First-principles data

We ran PET-MAD-S 1.6 (machine-learned potential) on orthorhombic PdNiGe2 [#31] and found that its volume is 14.8 Å³/atom.
We ran DFT (PBEsol) on a sheet of platinum ditelluride and found that its calculated band gap is 0.70 eV.
When tetragonal Ni2CoPd [#123] is calculated with EAM (force field), the bulk modulus is 156 GPa.
We ran PET-OMat-S (machine-learned potential) on rhombohedral Ti4ZrN5 [#166] and found that its bulk modulus is 263 GPa.
When monoclinic Pt5NiGe2Si2 [#8] ((001) biaxial strain, ε = -3%) is calculated with DFT-LDA (remark: doubtful), the energy relative to the unstrained cell is 24.66 meV/atom.
When In3Ga3Al2As8 [P3m1] (+2.4% biaxial strain in the (0001) plane) is calculated with DFT (PBE), the lattice constant a is 4.269 Å, the lattice constant c is 27.23 Å, the density is 4.663 g/cm³, the mean distance to the nearest neighbour is 2.550 Å, the shortest distance from Ga to its first shell of neighbours is 2.510 Å and the longest distance from Ga to its first shell of neighbours is 2.586 Å.
We ran DFT (PBE) on CaCdBe6S8 [P-42m] and found that its volume is 17.7 Å³/atom.
We ran r2SCAN meta-GGA on In4GaAlAs6 [Cm] (at 1 GPa) and found that its lattice constant a is 18.31 Å, its lattice constant b is 4.190 Å, its lattice constant c is 8.379 Å, its density is 5.335 g/cm³, its mean distance to the nearest neighbour is 2.544 Å and its shortest distance from In to its first shell of neighbours is 2.609 Å.